{"formula": "Ca2Bi", "sg": "I4/mmm", "case": "(001) surface, ending in Ca over Bi, from the bulk band edges", "xc": "HSE", "electron affinity [eV]": 2.36}
{"formula": "(11-20)-oriented rhombohedral In7S10 surface", "sg": "R32", "case": "terminated by 2 S over 2 In, from the bulk band edges", "xc": "r2SCAN+rVV10", "electron affinity [eV]": 4.82}
{"formula": "(1 0 1)-oriented orthorhombic AlCa3Sb3 surface", "sg": "Pnma", "case": "terminated by a half layer of Ca2Sb2 over Ca, from the bulk band edges", "xc": "HSE", "electron affinity [eV]": 2.55}
{"formula": "(0 1 0)-oriented monoclinic W3La2O12 surface", "sg": "C2/c", "case": "terminated by 4 O over 2 O, from the bulk band edges", "xc": "r²SCAN", "electron affinity [eV]": 3.51}
{"formula": "(11-20)-oriented hexagonal Ga2CuAgO4 surface", "sg": "P-6m2", "case": "terminated by Ga2CuAgO4 over Ga2CuAgO4, from the bulk band edges", "xc": "r²SCAN", "electron affinity [eV]": 4.05}
{"formula": "(3 1 1)-oriented cubic PtDySb surface", "sg": "F-43m", "case": "terminated by Dy over Sb, from the bulk band edges", "xc": "r²SCAN", "remark": "4f levels left out", "electron affinity [eV]": 2.35}
{"formula": "(10-11)-oriented trigonal WY2Ba3O9 surface", "sg": "P-3m1", "case": "terminated by Y over 2 O, from the bulk band edges", "xc": "r²SCAN", "electron affinity [eV]": 0.92}
{"formula": "(1 1 -1)-oriented monoclinic CaK3HP2O8 surface", "sg": "C2/m", "case": "terminated by a half layer of K over O, from the bulk band edges", "xc": "r²SCAN", "electron affinity [eV]": -0.80}
{"formula": "Ba3PN", "sg": "P63/mmc", "case": "(0001) surface, ending in half a plane of N over Ba3P, from the bulk band edges", "xc": "HSE", "electron affinity [eV]": 2.08}
{"formula": "(1 0 0)-oriented cubic PrNaTe2 surface", "sg": "Fd-3m", "case": "terminated by PrNaTe2 over PrNaTe2, from the bulk band edges", "xc": "r2SCAN+rVV10", "remark": "4f levels left out", "electron affinity [eV]": 3.72}
{"formula": "(1 0 0)-oriented tetragonal Gd2Ba2O5 surface", "sg": "P4mm", "case": "terminated by Ba2O2 over Gd2O3, from the bulk band edges", "xc": "r²SCAN", "electron affinity [eV]": 0.84}
{"formula": "(10-17)-oriented rhombohedral CdMgO2 surface", "sg": "R-3m", "case": "terminated by a half layer of Cd over O, from the bulk band edges", "xc": "HSE", "electron affinity [eV]": 2.46}
{"formula": "(1 1 2)-oriented tetragonal TiSr3O5 surface", "sg": "I4/mcm", "case": "terminated by a half layer of Sr4O2 over 2 O, from the bulk band edges", "xc": "HSE", "electron affinity [eV]": -1.01}
{"formula": "(1 0 0)-oriented monoclinic GaBaSbO5 surface", "sg": "C2/c", "case": "terminated by O over O and BaGaSbO, from the bulk band edges", "xc": "HSE", "electron affinity [eV]": 3.77}
{"formula": "(1 1 0)-oriented spinel Sc2MnSe4 surface", "case": "terminated by a half layer of Se over a half layer of Sc, a half layer of Se and MnScSe2, from the bulk band edges", "xc": "r²SCAN", "electron affinity [eV]": 4.64}
{"formula": "(0 1 0)-oriented monoclinic Ti4Bi2O11 surface", "sg": "C2/m", "case": "terminated by Ti4Bi2O11 over Ti4Bi2O11, from the bulk band edges", "xc": "r²SCAN", "electron affinity [eV]": 3.70}
{"formula": "(1 0 0)-oriented cubic WZnBa2O6 surface", "sg": "Fm-3m", "case": "terminated by O over 2 Ba, from the bulk band edges", "xc": "HSE", "electron affinity [eV]": 0.32}
{"formula": "(2 0 1)-oriented monoclinic Nb2CoSr3O9 surface", "sg": "C2/m", "case": "terminated by CoNb2O6 over Sr3O3, from the bulk band edges", "xc": "r2SCAN+U", "electron affinity [eV]": 3.02}
{"formula": "(10-10)-oriented hexagonal Al5C3N surface", "sg": "P63/mmc", "case": "terminated by Al3C2 over Al4C2N2, from the bulk band edges", "xc": "r²SCAN", "electron affinity [eV]": 2.96}
{"formula": "Ba2GeSb4S10", "sg": "P42/mbc", "case": "(101) surface, ending in S over half a plane of Ba, half a plane of S, half a plane of Ba, SbS, Sb and SbS, from the bulk band edges", "xc": "r2SCAN+rVV10", "electron affinity [eV]": 3.38}
{"formula": "(2-1-13)-oriented rhombohedral MnMg2BiO6 surface", "sg": "R3", "case": "terminated by Bi over 2 O, from the bulk band edges", "xc": "r²SCAN", "electron affinity [eV]": 4.02}
{"formula": "(1 1 1)-oriented orthorhombic Gd5La3O12 surface", "sg": "I212121", "case": "terminated by 2 O over O, from the bulk band edges", "xc": "r²SCAN", "electron affinity [eV]": 1.49}
{"formula": "(10-11)-oriented rhombohedral Sr6CaSnB6O18 surface", "sg": "R-3", "case": "terminated by Sr over 2 O, from the bulk band edges", "xc": "r²SCAN", "electron affinity [eV]": 0.18}
{"formula": "PbSnTe2", "sg": "R3m", "case": "(01-18) surface, ending in Te over Sn, from the bulk band edges", "xc": "r2SCAN+rVV10", "electron affinity [eV]": 4.22}
{"formula": "(0 1 0)-oriented orthorhombic ZnSr2F6 surface", "sg": "Cmce", "case": "terminated by F over Zn, from the bulk band edges", "xc": "r²SCAN", "electron affinity [eV]": 1.53}
{"formula": "ZnF2", "sg": "Pbcn", "case": "(010) surface, ending in 2 F over Zn, from the bulk band edges", "xc": "r²SCAN", "electron affinity [eV]": 3.94}
{"formula": "Ba2Mg12Sn7", "sg": "P-3", "case": "(10-10) surface, ending in Mg over MgSn, from the bulk band edges", "xc": "r²SCAN", "electron affinity [eV]": 3.72}
{"formula": "C8H16FeN4Na2O4S2", "sg": "P21/c", "case": "(100) surface, ending in half a plane of Na over 2 H, from the bulk band edges", "xc": "HSE", "electron affinity [eV]": 1.03}
{"formula": "(2 1 0)-oriented B3 MgTe surface", "case": "terminated by a half layer of Mg over Te, from the bulk band edges", "xc": "HSE", "electron affinity [eV]": 3.90}
{"formula": "MgCdZn2Se4", "sg": "I-42m", "case": "(110) surface, ending in MgCdSe2 over Zn2Se2, from the bulk band edges", "xc": "HSE", "electron affinity [eV]": 3.85}
{"formula": "(1 0 0)-oriented monoclinic HfGe2O6 surface", "sg": "C2/c", "case": "terminated by O over O and Ge, from the bulk band edges", "xc": "HSE", "electron affinity [eV]": 3.37}
{"formula": "(1 1 -1)-oriented monoclinic IrCa3SrO6 surface", "sg": "C2", "case": "terminated by Ca2O over O, from the bulk band edges", "xc": "HSE", "electron affinity [eV]": 2.43}